[r2SCAN+rVV10] 180° domain wall on the (110) plane in tetragonal BaTiO3, εxx = εyy = -3%, polar axis along z (remark: not checked against measurements): computed electronic band gap (of a single domain, on the supercell's k-mesh) = 2.4 eV, computed electronic band gap (with the walls, on the supercell's k-mesh) = 2.3 eV, VBM position relative to the single-domain VBM = 0.01 eV, conduction-band edge shift relative to a single domain = -0.01 eV
[HSE06 on r2SCAN+rVV10 geometries] layered hexagonal (held flat) AlN with Sc on 16.7% of the cation sites, clamped to the wurtzite phase's (0001) plane at -1% biaxial strain, one quasi-random Al40Sc8N48 cell (remark: this method missed its lab check): computed electronic band gap (counting any defect levels) = 3.2 eV